Relaxed structures from a DFT study of gaseous SeMe(OSiMe3); name: methyl(trimethylsiloxo)selenium

They can include metastable forms and fragments. An ion may have rearranged or come apart. Learned potentials proposed many of the starting structures.

The neutral form of SeMe(OSiMe3) (4 C, 12 H, 1 O, 1 Se and 1 Si atoms, singlet), relaxed in ωB97X-D3(BJ):
19
pbc="F F F"
Se 1.329 -0.134 -2.051
C 2.139 1.573 -1.684
H 2.253 1.728 -0.603
H 1.534 2.372 -2.13
H 3.131 1.555 -2.16
C -0.542 -2.221 0.201
Si -0.62 -0.357 0.192
C 0.592 0.335 1.434
C -2.348 0.241 0.548
O -0.278 0.224 -1.34
H -0.821 -2.615 1.192
H 0.473 -2.578 -0.031
H -1.235 -2.648 -0.541
H 0.565 1.436 1.449
H 0.345 -0.023 2.447
H 1.621 0.013 1.207
H -3.059 -0.148 -0.198
H -2.397 1.341 0.523
H -2.68 -0.094 1.544

The cation of SeMe(OSiMe3) (4 C, 12 H, 1 O, 1 Se and 1 Si atoms, charge +1, doublet), relaxed in ωB97X-D3(BJ):
19
pbc="F F F"
Se 0.995 -0.375 -1.956
C 1.819 1.067 -2.888
H 2.607 1.484 -2.246
H 1.05 1.822 -3.105
H 2.242 0.656 -3.816
C -0.615 -2.011 0.357
Si -0.46 -0.206 0.752
C 0.632 0.161 2.191
C -2.059 0.713 0.723
O 0.433 0.495 -0.624
H -1.164 -2.5 1.179
H 0.36 -2.519 0.284
H -1.192 -2.201 -0.563
H 0.802 1.244 2.298
H 0.151 -0.195 3.116
H 1.607 -0.342 2.105
H -2.624 0.526 -0.203
H -1.899 1.797 0.826
H -2.685 0.385 1.57

The anion of SeMe(OSiMe3) (4 C, 12 H, 1 O, 1 Se and 1 Si atoms, charge -1, doublet), relaxed in ωB97X-D3(BJ):
19
pbc="F F F"
Se 1.912 -0.38 -1.982
C 2.265 1.509 -1.738
H 2.167 1.778 -0.677
H 1.531 2.083 -2.318
H 3.285 1.74 -2.085
C -0.591 -2.151 0.146
Si -0.644 -0.257 0.06
C 0.52 0.347 1.433
C -2.389 0.217 0.651
O -0.352 0.36 -1.383
H -0.873 -2.524 1.147
H 0.423 -2.514 -0.089
H -1.286 -2.587 -0.593
H 0.48 1.447 1.52
H 0.25 -0.084 2.414
H 1.558 0.059 1.199
H -3.15 -0.162 -0.054
H -2.495 1.314 0.697
H -2.612 -0.194 1.652
